Computed values

Within rVV10, BeFH [#24] (-3% biaxial strain in the (100) plane) is found to have an energy relative to the unstrained cell of 5.072 meV/atom and a mean in-plane stress, positive in tension of -2.244 GPa. Y2In2GaN5 [R-3m] (-2.25% biaxial strain in the (10-10) plane) was studied in DFT-r2SCAN, where its energy relative to the unstrained cell equals 12.96 meV/atom and its mean in-plane stress, positive in tension equals -7.721 GPa. Within DFT-r2SCAN, As2Nb [#12] (-1.5% biaxial strain in the (100) plane) is found to have an energy relative to the unstrained cell of 6.971 meV/atom and a mean in-plane stress, positive in tension of -4.137 GPa. ordered Ta0.5Nb0.5Bi [#25] (+2% biaxial strain in the (010) plane, other dimensions held) was studied in DFT-PBEsol, where its energy relative to the unstrained cell equals 13.66 meV/atom and its mean in-plane stress, positive in tension equals 4.571 GPa. O2Si [#14] (-0.8% biaxial strain in the (001) plane) was studied in DFT-r2SCAN, where its energy relative to the unstrained cell equals -0.633 meV/atom and its mean in-plane stress, positive in tension equals -0.167 GPa. Within DFT-r2SCAN, AgInO8Te2 [#12] (+3% biaxial strain in the (001) plane) (remark: doubtful: it relaxed to a cell whose proportions differ from the given one's by over 8%) is found to have an energy relative to the unstrained cell of 6.179 meV/atom and a mean in-plane stress, positive in tension of 2.104 GPa. ordered YSc0.5In0.5N2 [#65] (-1% uniaxial strain along [010]) was studied in DFT-PBEsol, where its energy relative to the unstrained cell equals 1.079 meV/atom and its uniaxial stress, positive in tension equals -2.516 GPa. Within EAM (force field), 2H-Ag (+2.25% shear strain between [0001] and [11-20]) is found to have an energy relative to the unstrained cell of 0.805 meV/atom and a shear stress of 0.677 GPa. Within PET-OMat-S (machine-learned potential), Br6LaRbSn [#149] (+1% biaxial strain in the (11-20) plane) is found to have an energy relative to the unstrained cell of 0.297 meV/atom and a mean in-plane stress, positive in tension of 0.107 GPa. BeMgTe4Zn2 [#160] (-2.4% biaxial strain in the (10-10) plane, other dimensions held) was studied in DFT-PBEsol, where its energy relative to the unstrained cell equals 12.05 meV/atom and its mean in-plane stress, positive in tension equals -3.057 GPa. Within vdW-DF-cx, ordered Sc0.75Al0.25N [#139] (-1% biaxial strain in the (001) plane) is found to have an energy relative to the unstrained cell of 3.271 meV/atom and a mean in-plane stress, positive in tension of -4.773 GPa. YCd2SbO6 [R3] (+1.5% shear strain between [0001] and [11-20]) was studied in DFT-r2SCAN, where its energy relative to the unstrained cell equals 0.695 meV/atom and its shear stress equals 1.129 GPa.